## P on S's site beside a vacancy of S across the layer in free-standing monolayer 2H-WS2
rev-vdW-DF2 results
remark: a lower bound, as the guest's own compounds aren't counted; not checked against measurements
zero-charge formation energy under tungsten-rich conditions, with phosphorus from black phosphorus: 2.47 eV
zero-charge formation energy under sulfur-rich conditions, with phosphorus from black phosphorus: 4.96 eV